Q: What does r2SCAN+SOC give for Hf replacing Sc in Al3Cu2Sc in No. 191 (11.1% Hf doping)?
A: The density of electronic states g(E) within roughly 0.4 eV on either side of the Fermi level is 0.288 states/eV per atom.

Task: estimate the r2SCAN+SOC result for Hf substituting for Sb in Cu3SbS4 in Pmn21 (1 in 4).
Answer: density of electronic states g(E) within roughly 0.4 eV on either side of the Fermi level 0.347 states/eV per atom

Task: estimate the AM05 result for CaCdZn2 in No. 11.
Answer: density of electronic states g(E) within roughly 0.4 eV on either side of the Fermi level 0.506 states/eV per atom

Task: estimate the v2-sregTM result for a neutral Y vacancy defect in Ir3PtSi4Y2 in No. 115 (30 atoms per supercell).
Answer: density of electronic states g(E) within roughly 0.4 eV on either side of the Fermi level 0.488 states/eV per atom

Q: What does PBEsol give for Zn substituting for Cu in TaCuAl6 in P4/mmm (1 in 4)?
A: The density of electronic states g(E) within roughly 0.4 eV on either side of the Fermi level is 0.498 states/eV per atom.

Q: What does HSE03 give for Cu replacing Ir in Ca2IrRuSn4 in No. 38 (on 1 of 4 sublattice sites)?
A: The density of electronic states g(E) within roughly 0.4 eV on either side of the Fermi level is 0.374 states/eV per atom.

Task: estimate the rVV10 result for Sc replacing Mo (site 3 of 3) in Mo3S7TeTi in No. 156 (on 1 of 9 sublattice sites).
Answer: density of electronic states g(E) within roughly 0.4 eV on either side of the Fermi level 0.367 states/eV per atom, spin polarisation in the vicinity of the Fermi level 14.26 %, total spin moment ms of the cell 1.722 Bohr magnetons and maximum site-projected spin moment 0.383 Bohr magnetons

Task: estimate the HSE06 result for Cd replacing In in InTi3 in No. 223 (on 1 of 8 sublattice sites).
Answer: density of electronic states g(E) within roughly 0.4 eV on either side of the Fermi level 0.919 states/eV per atom

Q: What does PBEsol give for a neutral Ta vacancy defect (next to 5 As, 3 P and 3 Ta) in As4MoP4Ta3 in No. 8 (36 atoms per supercell)?
A: The density of electronic states g(E) within roughly 0.4 eV on either side of the Fermi level is 0.337 states/eV per atom.

Q: What does r2SCAN+SOC give for RhTaZr2 in No. 123?
A: The density of electronic states g(E) within roughly 0.4 eV on either side of the Fermi level is 0.832 states/eV per atom.

Q: What does PBEsol give for neutral antisite La on the In sublattice (next to 2 In and 8 La) in In3La5 in No. 15 (32 atoms per supercell)?
A: The density of electronic states g(E) within roughly 0.4 eV on either side of the Fermi level is 1.192 states/eV per atom.

Task: estimate the r²SCAN result for Fe2Pt9Au in P4/mmm.
Answer: density of electronic states g(E) within roughly 0.4 eV on either side of the Fermi level 0.732 states/eV per atom, spin polarisation in the vicinity of the Fermi level -11.48 % and maximum site-projected spin moment 3.579 Bohr magnetons

Task: estimate the HSE06 result for a neutral Mg vacancy in Mg2In5Bi in Pbam (32-atom cell).
Answer: density of electronic states g(E) within roughly 0.4 eV on either side of the Fermi level 0.397 states/eV per atom

Q: What does PBEsol give for Lu replacing Ca in AuBiCa in No. 216 (on 1 of 8 sublattice sites)?
A: The density of electronic states g(E) within roughly 0.4 eV on either side of the Fermi level is 0.239 states/eV per atom.

Q: What does r²SCAN give for a neutral Zr vacancy defect (site 3 of 5) in InNZr4 in No. 10 (24 atoms per supercell) (remark: doubtful: the average over energy may be far from the value at the Fermi level itself, and can even change the other way)?
A: The density of electronic states g(E) within roughly 0.4 eV on either side of the Fermi level is 0.696 states/eV per atom.

Task: estimate the rVV10 result for Al4RhRu3 in No. 123 (remark: doubtful).
Answer: density of electronic states g(E) within roughly 0.4 eV on either side of the Fermi level 0.612 states/eV per atom

Q: What does optB86b-vdW give for Al16CuRhRu6 in No. 12?
A: The density of electronic states g(E) within roughly 0.4 eV on either side of the Fermi level is 0.253 states/eV per atom.

Task: estimate the BEEF-vdW result for SrAg2GaGe in I4mm.
Answer: density of electronic states g(E) within roughly 0.4 eV on either side of the Fermi level 0.408 states/eV per atom

Task: estimate the HSE06 result for Ge replacing Sb (6-fold site) in InSb-IV in No. 63 (on 1 of 12 sublattice sites) (remark: doubtful).
Answer: density of electronic states g(E) within roughly 0.4 eV on either side of the Fermi level 0.300 states/eV per atom

Q: What does r2SCAN+D3(BJ) give for neutral antisite Ge on the Pd sublattice in Ge2PdYZn in No. 119 (25 atoms per supercell)?
A: The density of electronic states g(E) within roughly 0.4 eV on either side of the Fermi level is 0.316 states/eV per atom.

Q: What does r²SCAN give for Sn replacing vanadium in MgO4V2 in No. 141 (on 1 of 8 sublattice sites) (remark: not the ground state)?
A: The density of electronic states g(E) within roughly 0.4 eV on either side of the Fermi level is 0.310 states/eV per atom, the spin polarisation in the vicinity of the Fermi level is 99.94 %, the total spin moment ms of the cell is 15 Bohr magnetons and the maximum site-projected spin moment is 1.854 Bohr magnetons.

Task: estimate the r²SCAN result for Ag replacing Au in AuHfIn in No. 187 (on 1 of 12 sublattice sites) (remark: doubtful).
Answer: density of electronic states g(E) within roughly 0.4 eV on either side of the Fermi level 0.447 states/eV per atom

Task: estimate the optB88-vdW result for Sb replacing Mo (site 2 of 2) in Mo2Se8TaTi in No. 25 (on 1 of 8 sublattice sites).
Answer: density of electronic states g(E) within roughly 0.4 eV on either side of the Fermi level 0.502 states/eV per atom

Task: estimate the MGGAC result for Cl6Cs2Os in No. 225.
Answer: density of electronic states g(E) within roughly 0.4 eV on either side of the Fermi level 0.448 states/eV per atom, spin polarisation in the vicinity of the Fermi level -100 % and maximum site-projected spin moment 1.536 Bohr magnetons